| compound | symmetry | case | method | remark | surface energy [J/m²] |
|---|---|---|---|---|---|
| Lu3YC3 | R3c | (11-20) surface | r2SCAN meta-GGA | - | 2.04 |
| Zr₈Ta₃SbO₂₆(001) slab | Pnc2 | - | r2SCAN meta-GGA | - | 1.68 |
| Li₂Ni₃Co₃TiO₉(11-22) slab | P31m | - | r2SCAN meta-GGA | - | 0.97 |
| PbSiF6 | P42/mcm | (103) surface | r²SCAN+rVV10 | - | 0.49 |
| Cs₆TlGaSb₄(001) slab | P2₁/m | - | r2SCAN meta-GGA | - | 0.14 |
| Dy3Ga2Sn3 | P-62m | (11-20) surface | r2SCAN meta-GGA | - | 1.05 |
| ScTiO₃(100) slab | Cc | - | r2SCAN meta-GGA | - | 1.28 |
| Ta2Mo2C3 | C2/m | (31-1) surface | r2SCAN meta-GGA | - | 1.87 |
| FrPbAt3 | R-3c | (12-32) surface | r²SCAN+rVV10 | - | 0.20 |
| AlB2-type ScB₂(0001) slab | P6/mmm | - | r2SCAN meta-GGA | - | 3.44 |
| MgHgZn₂S₄(102) slab | I-42m | - | r2SCAN meta-GGA | - | 0.48 |
| SrCu₄Zn₂(001) slab | Pnma | - | r2SCAN meta-GGA | - | 0.96 |
| Zr₃N₂(01-18) slab | R-3m | - | DFT (PBEsol) | - | 1.91 |
| AlSb | F-43m | (331) surface | r²SCAN+rVV10 | may be polar | 0.98 |
| Re₄Os₄Ge₃Si₁₀(21-1) slab | C2/c | - | r2SCAN meta-GGA | - | 2.11 |
| (BF₃)(SOF₂)(CF₄)₂(100) slab | P1 | - | r²SCAN+D4 | - | 0.07 |
| Mg2Ti3O8 | P1 | (101) surface | r2SCAN meta-GGA | - | 1.29 |
| Pt₃Al₄Si₄(150) slab | Ibam | - | r2SCAN meta-GGA | - | 1.05 |
| PaTa₂B₃O₁₂(101) slab | Fddd | - | r2SCAN meta-GGA | - | 0.74 |
| TaW₂Si₅(102) slab | P4/mmm | - | r2SCAN meta-GGA | - | 1.90 |
| Pb₃Bi₃InTe₈(0001) slab | R-3m | - | r²SCAN+rVV10 | - | 0.30 |
| GeTeO5 | C2/c | (11-2) surface | r2SCAN meta-GGA | - | 0.98 |
| Ag₃Au₃Ge₄Si₆P₁₂(10-10) slab | R3m | - | r2SCAN meta-GGA | may be polar | 0.98 |
| BiSbTe₃(201) slab | C2/m | - | r²SCAN+rVV10 | - | 0.24 |